DFT results

| Crystal | Space group | Method | Remark | Energy of mixing from SrTiO3 and CaTiO3 in the Pm-3m structure [meV/atom] |
|---|---|---|---|---|
| SrCaTi2O6 | Fm-3m | DFT (PBEsol) | doubtful: the cell and its end members may not have kept one structure | 2.219 |